According to HSE, Pt$_{\mathrm{Si}}$ in alpha-quartz silica (space group P3$_2$21, No. 154) (M$_{tot}$ = 2 μ_B at q = 0, M$_{tot}$ = 1 μ_B at q = -1) (remark: one vibration describes it poorly; such barriers missed their lab check, and real ones can be far lower) has a non-radiative hole-capture barrier by Marcus theory, starting from charge state -1 of 1.35 eV.
At the r2SCAN+rVV10 level, C$_{\mathrm{i}}$ in 1T-hafnium disulfide (space group P$\bar{3}$m1, No. 164) (remark: this charge state isn't settled) shows a Bader charge on C for defect charge state q = 0 of -1.38 e.